First-principles data

Compound; Symmetry; Case; Theory; Result; expt.
Fe1 Sb5 Ti10; I422; -; DFT (r2SCAN); compression modulus 125 GPa; -
CaSeO4; Cmcm; -; DFT (r2SCAN); formation energy -1.79 eV per atom; CaSeO4 (phase not stated): formation enthalpy = -265.25 kcal/mol (298 K)
Cu2 Ir1 Ti1; P4/nmm; -; DFT (r2SCAN); atomic volume 13.3 Å³/atom; -
Cu1 O5 Ta1 Ti1; P21/c; -; DFT (r2SCAN); "shear elastic modulus 36 GPa; tensile modulus 94 GPa"; -
Al1 Hf2 O3; P63/mmc; -; DFT (r2SCAN); magnetic moment per atom 0.00 μB per atom; -
B2 Cr1 H1 Li1 O6; P-1; window: 2000 4000; r2SCAN+U; "wavenumber of the most intense infrared band in the 2000–4000 cm⁻¹ region 3204 cm⁻¹; integrated intensity of the strongest infrared band in the 2000–4000 cm⁻¹ region 1419 km/mol per formula unit; volume-normalised total infrared band strength in the range 2000–4000 cm⁻¹ 17.10 km/mol per Å³; relative contribution of the most intense infrared peak in the range 2000–4000 cm⁻¹ to the total intensity of the whole spectrum 10 %; ω_max(Γ) without LO-TO splitting 3204 cm⁻¹"; -
Mn2 O9 Sr5; C2/m; -; r2SCAN+U; calculated Eg^dir 1.97 eV; -
discandium trisulfide (Sc2S3); C2/m; -; diffusion Monte Carlo on cohesion (with LDA's fixed nodes); E_coh (DMC) 5.42 eV per atom; Sc2S3 (Fddd): cohesive energy = 5.71 eV per atom (heats of formation)